Simulation summary

* La2Cd7Bi7 (space group Cm): r²SCAN net magnetic moment 0.00 μB/atom
* MnSn(BO3)2 (space group R-3): PBEsol+U+V (U and V by linear response) largest moment of an atom by PBEsol+U+V 4.33 μB
* Li2AlRhS4 (space group C2/c): HSE06 calculated least direct gap 2.70 eV
* Li2CrO3 (space group Cmc21): r2SCAN+U formation energy -2.17 eV/atom
* Rb2CO3 (space group C2/c): GGA-PBE calculated band gap 3.40 eV
* WMo2Si6 (space group C222): r²SCAN formation energy -0.38 eV/atom
* CuCoF6 (space group P-1): r2SCAN+U calculated least direct gap 1.85 eV
* BaCaSb (space group Pnma): r2SCAN+rVV10 volume 36.5 Å³/atom
* TiCo2Pd (space group P4/mmm), kelvin: 600: PBEsol+DMFT at 600 K magnetic ions' share of the states at the poorer edge of the gap by DMFT, taken as 0 if there is no gap or a wide band sets it 0.0 %
* alpha-SbO2: r²SCAN formation energy -1.50 eV/atom; vs experiment: formation enthalpy = -907.5 kJ/mol for Sb2O4 (cervantite, 298.15 K)
* Si16Sb6As32Te9 (space group P-3): r2SCAN+rVV10 formation energy -0.07 eV/atom
* Sc2O2S (space group P63/mmc): r²SCAN shear modulus 75 GPa, Young's modulus 193 GPa